First-principles data

SSeSn (space group P3m1), two-dimensional crystal, 1-layer | PBE+D3 (remark: doubtful) | electron affinity (EA) 5.15 eV
AuMg3, slab model of the (0001) surface, thickness ≈ 13 Å | GGA-PBE | cell parameter a 4.697 Å | mean nearest-neighbor separation 2.770 Å | thickness d from the bottommost to the topmost atom 11.31 Å